Simulation summary

crystal	case	functional	remark	result
alpha-GaN	pair made of N-site O and Ga-site Li (ON–LiGa), charge -1, atom: Li with 3 N at 2.00 to 2.01 Å and 1 O at 2.12 Å, part of the defect	PBEsol ΔSCF on r2SCAN geometries	such values missed their lab check, which had only other elements	Li 1s binding energy minus that of lithium substituting for gallium in charge state -2 0.90 eV
reaction of NbCl5 with CH3SH to form Nb(CH3S)Cl4 and HCl in the gas phase	-	r2SCAN-D4//ωB97X-D3(BJ)	the same calculation in ωB97M-V missed its lab check on transition metals' reaction enthalpies	ΔHr(T = 298 K) 10.6 kJ/mol